Crystal & Space group & Case & Method & Remark & E$_{surf}$ [J/m^2] \\
\hline
(010)-oriented SrMg$_{5}$In$_{2}$ surface & Immm & 8.7 Å thick layer & r2SCAN+D3(BJ) & - & 0.8 \\
TaNbInC & P-6m2 & (11-20) surface, 7.9 Å film & HSE06 hybrid DFT & doubtful: it includes the strain energy of another functional's geometry & 2.4 \\
(101)-oriented TiRu$_{3}$Al$_{2}$ surface & P4/mmm & 11.4 Å thick layer & DFT-LDA & doubtful: it includes the strain energy of another functional's geometry & 3.1 \\
(11$\bar{2}$0)-oriented La$_{2}$Rh surface & R$\bar{3}$m & 6.4 Å thick layer & PET-OMat-S (machine-learned potential) & - & 0.8 \\
(010)-oriented Pd$_{3}$Sb$_{2}$ surface & Ibam & 10.9 Å thick layer & r2SCAN+rVV10 & - & 0.9 \\
(11$\bar{2}$0)-oriented Fe$_{3}$Co$_{5}$ surface & P3m1 & 6.1 Å thick layer & DFT (PBEsol) & - & 2.8 \\
(010)-oriented WCo$_{5}$Pt$_{6}$ surface & Cmmm & 5.7 Å thick layer & r2SCAN+rVV10 & - & 2.6 \\
(111)-oriented L12 Pd$_{3}$Cu surface & - & 11.0 Å thick layer & HSE06 hybrid DFT & doubtful: it includes the strain energy of another functional's geometry & 1.3 \\